[HISS] InGaZnO4 (P2/m), Sb on Ga's site, with its cations ordered, net spin 1 μB at charge +1 and 0 μB at charge 0 (remark: one charge is never the lowest (negative U); such values missed their lab check): vertical optical ionization energy, electron to the conduction band, initial charge state 0 = 2.44 eV, classical (Franck-Condon) emission energy for radiative hole capture at charge 0 = 1.60 eV
[r2SCAN on r2SCAN+rVV10 geometries] α-cristobalite SiO2(101) with 4.9 single silanols per nm², surface O atom (bonded to Si, and to Zr of the adsorbate; 0.3 Å below the adsorbate-free surface's top heavy atom) beside the adsorbed product of the step O-Zr(C5H5)(NMe2)2* → O-ZrH(C5H5)(NMe2)* + MeN=CH2 (earlier: ZrCp(NMe2)3 binds at O-H and loses NMe2 as HNMe2), coverage 0.61 per nm² (remark: the product may have lower forms): ground-state Bader charge of O = -1.48 e, Bader charge on O in the core-hole state, including the charge of the hole = -0.85 e